B6 Mo2 W1 [R-3m]
functional: DFT-HSE06
remark: doubtful: the cell and its end members may not have kept one structure
formation energy referenced to the P6/mmm phases of MoB2 and WB2: -22.83 meV per atom